HISS gives interstitial H in 2H-WS2 in P63/mmc (net spin 1 μB at charge 0 and 0 μB at charge -1) (remark: this method missed its lab check) a (0/-1) defect level above the top of the valence band of 1.30 eV and a (0/-1) defect level below the bottom of the conduction band of 0.35 eV. detailed balance with unit sticking on rev-vdW-DF2 gives Al(EtCp)(CH3)2 adsorbed on Al-terminated NiAl(100) (remark: this method missed its lab check on binding energies; an adsorbate's ring lies on the surface, and has nearly left its metal) a log10(k_des/s⁻¹) at 200 °C of -10.1, a log10(k_des/s⁻¹) at 300 °C of -4.7 and a log10(k_des/s⁻¹) at 400 °C of -1.0. DFT-HSE06 predicts that an In-on-P antisite defect in zinc-blende InP in #216 (in its lowest form at each charge) has a diagonal component of the isotropic elastic dipole tensor, P_11 = P_22 = P_33 (charge state +1, E_F at VBM, positive for lattice expansion) of 9.1 eV. r2SCAN+rVV10 predicts that an N atom (bonded to 2 C and Hf; N-C 1.45 Å, N-Hf 2.01 Å; one of 2 alike) of intact adsorbed Hf(NEtMe)4 on a-InGaZnO4 with OH coverage of 6.9 nm⁻² (coverage 0.43 per nm²) (remark: one small patch, and a learned potential made the glass; the surface is metastable, as it has a lower form; at best metastable, as a reacted form is lower) has a z coordinate relative to the highest non-hydrogen atom of the slab without adsorbate of 0.9 Å. DFT (LDA) predicts that Mn substituting for Si at the Σ3 (112)[1-10] symmetric tilt grain boundary in fluorite CoSi2 (0.96 solute atoms per nm²) has a magnetic moment of the Mn solute of 2.45 μB. optB86b-vdW on r2SCAN geometries gives Ag in an interstitial position in Pd2Si in #189 (remark: not checked against measurements) a heat of solution of Ag from bulk silver of 0.98 eV. PBE0-D3(BJ) on r2SCAN+rVV10 geometries gives the reaction Ge-Se + NH3 → Ge-NH2 + H-Se of one molecule with one Ge-Se bond in amorphous GeSe (at one 2.4 Å bond picked as typical, with the attacked Ge bonded to 4 Se, and the leaving Se to 2 Ge at an angle of 98° to the bond) (remark: not checked against measurements; a learned potential made the glass; other bonds change too) a ΔE(free molecule + empty glass → pre-reaction complex) of 0.15 eV. r2SCAN+rVV10 gives single N atom on free-standing h-BN (monolayer), divacancy (remark: barely checked against measurements) an adsorption energy at the most favorable site (isolated-atom reference, positive if exothermic) of 6.80 eV, a relative energy at the most stable site, ½ N2 reference of -2.03 eV and a ΔE vs a pristine-sheet adatom (deepest site) of -6.62 eV. HSE06-D3(BJ)//r2SCAN+rVV10 predicts that the reaction PH2* + H* → PH* + H2(g) (elimination from an adsorbed fragment; the group's H leaves with the other site's H) at neighbouring atoms of two dimers in one row (Ge-PH2 and Ge-H) on otherwise H-terminated Ge(001)-(2×1) (2.56 nm² cell) (remark: not checked against measurements; the path's product lies well above the lowest) has a reaction energy ΔE_r to the isolated products of 2.13 eV. r2SCAN+rVV10 gives the band of the bend of GeH bonded to three Si (2 modes per cell) at the reacting site after the step H2O(g) → OH* + H* (at neighbouring atoms of two dimers in one row (bare Ge and bare Ge)) on clean Si(001)-2×1 (2.4 nm² cell) (remark: the product may have lower forms) an intensity-weighted mean harmonic frequency of 561 1/cm and an ω_harm (D in place of H) of 399 1/cm. r2SCAN ΔSCF gives non-crystalline Ga-Zn oxide of metal composition Ga:Zn = 2:1 (defect-free, quenched sample 7) (remark: such values missed their lab check; a learned potential made the glass) a change in mean [BE(O 1s) − BE(Ga 2p)] vs. crystalline β-Ga2O3 of -0.06 eV and a shift in the average binding-energy separation (O 1s minus Zn 2p) with respect to crystalline ZnO of 0.09 eV. r2SCAN+rVV10 predicts that the etch step (*NH)2(*O)SiF + CH3F(g) → (*NH)2SiF2 + *OCH3 (CH3F breaking the Si-O back bond; NH in place of two of the site's O neighbours) on hydroxylated (101) face of α-cristobalite (SiO2) bearing 4.9 Q³ silanols per nm² (1.63 nm² cell) (remark: charges from the smooth valence density) has a total Bader charge of the atoms that came from the gas (after the step, with any gaseous product gone) of -0.28 e. HISS predicts that an O vacancy in amorphous In-Si-Zn oxide (In:Si:Zn = 3:1:2) (mean over sites) (remark: a learned potential made the glass; not checked against measurements; in r2SCAN it would probably ionise first at most sites; a larger cell would probably lower r2SCAN's barrier at most sites) has a minimum single-hop barrier for vacancy migration, q = 0 of 1.99 eV. HSE06 on r2SCAN geometries predicts that an H atom (of a hydroxyl; nearest O at 0.975 and 1.85 Å; its O has Zn at 2.03 Å (which has 4 O), In at 2.22 Å (5 O), Ga at 2.27 Å (5 O)) at interstitial H (charge +1; as a hydroxyl; nearest metals Zn at 2.2 Å, Zn at 2.4 Å, In at 2.6 Å, Zn at 2.6 Å and Ga at 2.9 Å) in In-Ga-Zn oxide (amorphous, 1:3:2 metal atomic ratio) (remark: such values missed their lab check, which had only other elements; a learned potential made the glass) has a ²H quadrupole coupling constant C_Q of 0.258 MHz and a η_Q of 0.08. harmonic transition-state theory on RPBE//rev-vdW-DF2 gives the reaction Si3H8* → SiH3SiH2SiH2* + H* on Ni-terminated δ-Ni2Si(100) (axes b < a < c) precovered with 13.4 Si per nm² (1.05 nm² cell) (remark: the surface itself rearranges) a log10 of the reverse rate coefficient in s⁻¹ per surface site at 300 °C, for unit coverages of the reacting species of -4.8 and a log10 γ at 300 °C, γ = reaction probability per gas-surface collision of -13.3. ωB97M-V/SMD//B3LYP-D4 with no outer waters predicts that the aqueous half-reaction [GeCl2(OH)2(H2O)] + 2 H⁺ + 2 e⁻ ⇌ [GeCl2(H2O)] + 2 H2O (remark: this method missed its lab check; the method's mean absolute error on like measurements is 0.49 V) has a standard reduction potential vs. SHE of 0.03 V.